DFT results

CrSi4W (C2/m), (0 1 0) slab, 9.4 Å slab; DFT-PBEsol (remark: doubtful); work function: 4.94 eV
As2Ru2Sr (I4/mmm), (1 0 0) slab, 6.2 Å slab; r2SCAN+SOC; work function: 3.92 eV
AsPdSe, (110)-oriented film, thickness t ≈ 9 Å; DFT-r2SCAN; work function: 5.16 eV
L10 CoPt, (1 1 0) slab, 7.5 Å slab; DFT-PBE; work function: 4.91 eV
FeSi-type CoGe, (0 0 1) slab, 9.3 Å slab; DFT-PBEsol; work function: 4.57 eV
ZrGa2-type Al2Ti, (0 1 0) slab, 12.1 Å slab; DFT-r2SCAN; work function: 4.35 eV
Si4VW (Cmmm), (0 1 0) slab, 15.6 Å slab; optB88-vdW; work function: 4.46 eV
γ-CMo (P-6m2), (11-20) slab, 8.7 Å slab; DFT-PBE; work function: 4.25 eV [observed: CMo (phase not stated): work function = 3.8 eV]
CCrS (Pmn2_1), (1 0 0) slab, 7.2 Å slab; DFT-r2SCAN (remark: doubtful: the cell's symmetry or starting geometry may have kept it from a lower structure); work function: 4.89 eV
PdNiGe2 (P21/m), (010) surface, 5.2 Å film; DFT-PBE; work function: 4.29 eV
C2TaW (C2/m), (0 1 0) slab, 4.7 Å slab; DFT-PBE; work function: 4.60 eV
LaP2Ru2 (I4/mmm), (1 0 1) slab, 3.8 Å slab; DFT-r2SCAN; work function: 4.38 eV
khatyrkite (Al2Cu), (1 0 1) slab, 9.4 Å slab; vdW-DF-cx; work function: 4.40 eV
Sn2W (P6_222), (0001) slab, 15.0 Å slab; DFT-HSE06; work function: 4.20 eV
CSi3 (R3m), (11-20) slab, 4.9 Å slab; DFT-PBE; work function: 5.04 eV
AgAl2Cu (P4mm), (1 1 0) slab, 4.0 Å slab; PBE+D3; work function: 4.31 eV
ordered GaSe0.75S0.25, Pb on the Ga site (Pb_Ga) (site 4 of 4) in a sheet, on 1 of 16 sublattice sites; DFT-PBEsol (remark: doubtful); work function: 4.54 eV
AlMgPt2 (P2_1), (0 0 1) slab, 5.0 Å slab; DFT-r2SCAN; work function: 4.12 eV
MnSi2Ti (Pmn2_1), (1 0 0) slab, 7.5 Å slab; DFT-PBEsol; work function: 4.49 eV
CoPd (R-3m), (10-10) slab, 5.3 Å slab; DFT-PBEsol; work function: 4.76 eV
S3Se3SnTi2, 2D form; DFT-PBEsol (remark: doubtful); work function: 5.53 eV
Ti, (10-10) film, about 14 Å thick; DFT-PBE; work function: 3.49 eV
hcp Ni (P63/mmc), (0001) surface, 16.3 Å film; WC; work function: 5.21 eV [observed: Ni (Fm-3m): work function = 5 eV (approximate, surface before oxidation)]
CoNiSi2 (Pmc2_1), (0 1 0) slab, 5.8 Å slab; DFT (LDA); work function: 4.33 eV